First-principles data

Cs4Pr6OsI13 (C2/m), (100) surface
functional: r2SCAN+rVV10
γ_surf: 0.24 J/m2

In10Ga4Se21 (P31c)
functional: r2SCAN+rVV10
sliding barrier ΔE_slide: 0.41 meV/Å^2

trigonal RbNa2Th6Mg8P8N6H (P3m1, no. 156)
functional: r2SCAN+rVV10
volume per atom: 20.4 Å^3/atom

orthorhombic Pb5Ga6O14 (Cmc2_1, no. 36)
functional: r²SCAN
E_form: -1.70 eV atom⁻¹

Pd2CuAg (P4/mmm), (102) surface
functional: r2SCAN+rVV10
WF: 5.00 eV

ZnBeTe2 (Pna21), (210) surface
functional: r²SCAN
γ_surf: 0.33 J/m2

rhombohedral Ca3Sc8In3Se8S8 (R-3m, no. 166)
functional: r2SCAN+rVV10
G: 34 GPa
Young's modulus (Y): 84 GPa

MnTi2O6 (I41/amd)
functional: r²SCAN
remark: the magnetic order is undecided
maximum local magnetic moment: 2.51 μ_B
μ0M: 0.00 T
energy advantage of parallel spin alignment over the best alternative arrangement: -0.1 meV per magnetic atom